First-principles data

PET-OMat-S (machine-learned potential) run on MnGeF4 (space group C2/c) finished: lowest optical phonon at the zone centre (negative if imaginary) = -126.1 cm⁻¹